According to PBE0@PBE, PbSSnTe [No. 160] has a computed lowest direct band-gap energy E_dir of 1.038 eV.

According to HSE03, Bi2S3 [C2/m] has a computed lowest direct band-gap energy E_dir of 1.604 eV. Experimentally, Bi2S3 (Pnma) has a smallest direct gap of 1.7 eV (electrodeposited film).